- Ge4Se3S (P-1), N on S's site, an ordered alloy: r²SCAN+rVV10 d_NN(N–Ge) at q = 0 1.87 Å, displacement of N from the lattice site in charge state 0 0.44 Å